Task: estimate the DFT (r2SCAN) result for tetragonal F8KNpRb2 (No. 119).
Answer: magnitude of the Np spin magnetic moment with spin-orbit coupling 1.68 μ_B and net spin magnetisation including spin-orbit coupling 1.88 μB per formula unit

Q: What does DFT (r2SCAN) give for hexagonal CrHf6In2 (No. 189)?
A: The magnitude of the Cr spin magnetic moment with spin-orbit coupling is 2.42 μ_B.

Task: estimate the r2SCAN+rVV10 result for monoclinic GeK2S4U (No. 10).
Answer: magnitude of the U spin magnetic moment with spin-orbit coupling 1.79 μ_B

Task: estimate the r2SCAN+rVV10 result for monoclinic AlCrTe4 (No. 10).
Answer: magnitude of the Cr spin magnetic moment with spin-orbit coupling 2.99 μ_B

Task: estimate the DFT (r2SCAN) result for monoclinic Ca3N6Np2Pa (No. 12).
Answer: magnitude of the Np spin magnetic moment with spin-orbit coupling 2.70 μ_B and net spin magnetisation including spin-orbit coupling 6.71 μB per formula unit

Task: estimate the DFT (r2SCAN) result for Ni2RhPt (P4/mmm).
Answer: magnitude of the Ni spin magnetic moment with spin-orbit coupling 0.98 μ_B, magnitude of the Rh spin magnetic moment with spin-orbit coupling 0.96 μ_B, magnitude of the Pt spin magnetic moment with spin-orbit coupling 0.32 μ_B and net spin magnetisation including spin-orbit coupling 3.07 μB per formula unit

Q: What does DFT (r2SCAN) give for orthorhombic MnSbZr (No. 62)?
A: The magnitude of the Mn spin magnetic moment with spin-orbit coupling is 3.58 μ_B.

Q: What does r2SCAN+U give for monoclinic CoO8PbS2 (No. 12)?
A: The magnitude of the Co spin magnetic moment with spin-orbit coupling is 2.63 μ_B.

Q: What does DFT (r2SCAN) give for MnAuZn2 (F-43m)?
A: The magnitude of the Mn spin magnetic moment with spin-orbit coupling is 3.94 μ_B and the net spin magnetisation including spin-orbit coupling is 3.92 μB per formula unit.

Q: What does DFT (r2SCAN) give for WNi2Ir2 (C2/m)?
A: The magnitude of the Ni spin magnetic moment with spin-orbit coupling is 0.20 μ_B and the net spin magnetisation including spin-orbit coupling is 0.55 μB per formula unit.

Q: What does DFT (r2SCAN) give for Ce3Pa2PuN6 (C2/m)?
A: The magnitude of the Ce spin magnetic moment with spin-orbit coupling is 0.62 μ_B and the magnitude of the Pu spin magnetic moment with spin-orbit coupling is 4.04 μ_B.

Task: estimate the r2SCAN+U result for Fe2Ta2O7 (C2/m).
Answer: magnitude of the Fe spin magnetic moment with spin-orbit coupling 3.46 μ_B